DFT results

When BaU2TiN5 (space group Immm) is calculated with r²SCAN, the D$_{calc}$ is 9.41 g cm⁻³, the crystal binding energy relative to isolated atoms is 6.20 eV per atom and the D(E$_F$) is 0.49 per eV per atom.

We ran r²SCAN on BaNiSi3 (space group I4mm) and found that its D$_{calc}$ is 5.03 g cm⁻³, its E$_{compound}$ − E$_{competing}$ phases is 100 meV/atom, its crystal binding energy relative to isolated atoms is 4.50 eV per atom and its D(E$_F$) is 0.36 per eV per atom.

We ran PBE on Na$_8$Ta$_2$O$_9$ (space group P-1, #2) and found that its D$_{calc}$ is 4.09 g cm⁻³, its E$_{compound}$ − E$_{competing}$ phases is 91 meV/atom and its crystal binding energy relative to isolated atoms is 4.82 eV per atom.

When Ba$_2$CoTeO$_6$ (space group I4/mmm, #139) is calculated with r²SCAN, the D$_{calc}$ is 6.85 g cm⁻³ and the crystal binding energy relative to isolated atoms is 4.91 eV per atom.

When Mg2Mn2CrO8 (space group Cm) is calculated with r²SCAN+U, the D$_{calc}$ is 4.01 g cm⁻³ and the E$_{compound}$ − E$_{competing}$ phases is 81 meV/atom.

When Ho$_3$FeAl$_3$Si$_2$ (space group P-62m, #189) is calculated with PBE, the D$_{calc}$ is 6.76 g cm⁻³, the E$_{compound}$ − E$_{competing}$ phases is -17 meV/atom and the D(E$_F$) is 0.38 per eV per atom.

We ran r²SCAN+rVV10 on (NH4)2S4 (space group I-42d) and found that its D$_{calc}$ is 1.47 g cm⁻³, its E$_{compound}$ − E$_{competing}$ phases is 7 meV/atom and its crystal binding energy relative to isolated atoms is 3.19 eV per atom.

We ran r²SCAN+U on Li$_2$MnGeO$_4$ (space group Pmn2$_1$, #31) and found that its D$_{calc}$ is 3.83 g cm⁻³ and its E$_{compound}$ − E$_{competing}$ phases is -29 meV/atom.